{"formula": "cristobalite-like GeSe2", "sg": "I-42d", "case": "-0.8% uniaxial strain along [100]", "xc": "DFT (LDA)", "remark": "doubtful: it includes the strain energy of another functional's geometry", "strain energy per atom [meV/atom]": -1.100}
{"formula": "GaAl3P3As", "sg": "R3m", "case": "+2.4% uniaxial strain along [0001]", "xc": "MACE-MPA-0 (machine-learned potential)", "strain energy per atom [meV/atom]": 5.482, "longitudinal stress in uniaxial tension (+) or compression (−) [GPa]": 3.423}
{"formula": "zinc-blende BN", "case": "-3% uniaxial strain along [111]", "xc": "DFT (LDA)", "strain energy per atom [meV/atom]": 17.39, "longitudinal stress in uniaxial tension (+) or compression (−) [GPa]": -33.03}
{"formula": "Sc₃In₂N₅", "sg": "I4/mmm", "case": "+0.5% biaxial strain in the (001) plane", "xc": "r2SCAN+D3(BJ)", "strain energy per atom [meV/atom]": 0.712, "average of the two in-plane principal stresses (tension taken as positive) [GPa]": 1.922}
{"formula": "Ge₂STe", "sg": "Cm", "case": "-1.5% uniaxial strain along [010]", "xc": "DFT-PBEsol", "strain energy per atom [meV/atom]": 1.390, "longitudinal stress in uniaxial tension (+) or compression (−) [GPa]": -1.252}
{"formula": "TaWN2", "sg": "Cm", "case": "+1.6% biaxial strain in the (001) plane", "xc": "MACE-MPA-0 (machine-learned potential)", "strain energy per atom [meV/atom]": 5.130, "average of the two in-plane principal stresses (tension taken as positive) [GPa]": 4.292}
{"formula": "In₂GeSiO₇", "sg": "Cm", "case": "+0.8% biaxial strain in the (001) plane", "xc": "MACE-MPA-0 (machine-learned potential)", "strain energy per atom [meV/atom]": 0.839, "average of the two in-plane principal stresses (tension taken as positive) [GPa]": 1.300}
{"formula": "TaNbN₂", "sg": "C2/m", "case": "-3% biaxial strain in the (001) plane", "xc": "MACE-MPA-0 (machine-learned potential)", "strain energy per atom [meV/atom]": 41.67, "average of the two in-plane principal stresses (tension taken as positive) [GPa]": -21.54}
{"formula": "Heusler TiFe2Sn", "sg": "Fm-3m", "case": "+2.25% shear strain between [001] and [110]", "xc": "DFT-PBE", "strain energy per atom [meV/atom]": 2.326, "stress in shear [GPa]": 2.430}
{"formula": "beta-NaS", "case": "+1.5% biaxial strain in the (11-20) plane", "xc": "DFT-PBEsol", "strain energy per atom [meV/atom]": 0.929, "average of the two in-plane principal stresses (tension taken as positive) [GPa]": 0.722}
{"formula": "CoNi₃Si₈", "sg": "Cmmm", "case": "+0.5% biaxial strain in the (001) plane", "xc": "MACE-MPA-0 (machine-learned potential)", "strain energy per atom [meV/atom]": 0.539, "average of the two in-plane principal stresses (tension taken as positive) [GPa]": 1.284}
{"formula": "4H-BaRuO3", "sg": "P63/mmc", "case": "+3% biaxial strain in the (0001) plane", "xc": "CHGNet 0.3.0 (machine-learned potential)", "strain energy per atom [meV/atom]": 9.749, "average of the two in-plane principal stresses (tension taken as positive) [GPa]": 3.612}
{"formula": "NaMgBO3", "sg": "C2/c", "case": "-1% uniaxial strain along [100]", "xc": "CHGNet 0.3.0 (machine-learned potential)", "strain energy per atom [meV/atom]": 0.411, "longitudinal stress in uniaxial tension (+) or compression (−) [GPa]": -1.320}
{"formula": "AlVO₄", "sg": "I4̄m2", "case": "+0.5% biaxial strain in the (100) plane", "xc": "DFT-PBE", "strain energy per atom [meV/atom]": 0.396, "average of the two in-plane principal stresses (tension taken as positive) [GPa]": 1.573}
{"formula": "CaMnPb₂", "sg": "I4̄m2", "case": "+2% biaxial strain in the (001) plane", "xc": "SevenNet-l3i5 (machine-learned potential)", "strain energy per atom [meV/atom]": 3.436, "average of the two in-plane principal stresses (tension taken as positive) [GPa]": 1.008}
{"formula": "Zn2PBr", "case": "sheet, +1.5% uniaxial strain along a shortest lattice vector", "xc": "PET-OMAD-S (machine-learned potential)", "strain energy per atom [meV/atom]": 1.043, "2D uniaxial stress σ (positive in tension) [N/m]": 0.725}
{"formula": "TiVCo₂Si₂", "sg": "Pmn2₁", "case": "+1.5% biaxial strain in the (001) plane, other dimensions held", "xc": "PET-MAD-S 1.6 (machine-learned potential)", "strain energy per atom [meV/atom]": 7.089, "average of the two in-plane principal stresses (tension taken as positive) [GPa]": 5.984}
{"formula": "W2Mo2S5Se3", "case": "sheet, +2.4% uniaxial strain in its plane, at right angles to a shortest lattice vector", "xc": "PET-MAD-S 1.6+D3(BJ) (machine-learned potential)", "strain energy per atom [meV/atom]": 6.606, "2D uniaxial stress σ (positive in tension) [N/m]": 2.910}
{"formula": "GeScSbSe₄", "sg": "I4̄m2", "case": "+2.4% uniaxial strain along [001], other dimensions held", "xc": "DFT-PBEsol", "strain energy per atom [meV/atom]": 5.147, "longitudinal stress in uniaxial tension (+) or compression (−) [GPa]": 2.723}
{"formula": "rock-salt LaN", "sg": "Fm-3m", "case": "+4.5% shear strain between [110] and [001]", "xc": "PET-OMat-S (machine-learned potential)", "strain energy per atom [meV/atom]": 7.949, "stress in shear [GPa]": 3.024}
{"formula": "ScInAl₂O₆", "sg": "R3", "case": "-2% biaxial strain in the (11-20) plane", "xc": "RPBE", "strain energy per atom [meV/atom]": 8.053, "average of the two in-plane principal stresses (tension taken as positive) [GPa]": -6.238}
{"formula": "HfTiSi2O8", "sg": "Pm", "case": "-1% biaxial strain in the (001) plane", "xc": "PET-MAD-S 1.6 (machine-learned potential)", "strain energy per atom [meV/atom]": 2.479, "average of the two in-plane principal stresses (tension taken as positive) [GPa]": -4.108}
{"formula": "4H hexagonal Ag", "case": "+1.2% biaxial strain in the (0001) plane", "xc": "EAM (force field)", "strain energy per atom [meV/atom]": 2.522, "average of the two in-plane principal stresses (tension taken as positive) [GPa]": 1.925}
{"formula": "MoW₂O₉", "sg": "Cmmm", "case": "+1.5% uniaxial strain along [001]", "xc": "DFT-PBEsol", "strain energy per atom [meV/atom]": 5.698, "longitudinal stress in uniaxial tension (+) or compression (−) [GPa]": 7.921}